First-principles data

| compound | space group | functional | cell volume per atom [A^3/atom] |
|---|---|---|---|
| GeSn2N4 | #11 | PET-OMat-S (machine-learned potential) | 16 |
| TaYBr8 | #3 | DFT (LDA) | 30 |